Task: estimate the r2SCAN+rVV10 result for Mn2CoCs2Te4 (space group P4222).
Answer: energy of formation -0.78 eV/atom

Q: What does r2SCAN+U give for Li4MgCo3O8 (space group R-3m)?
A: The energy of formation is -1.84 eV/atom.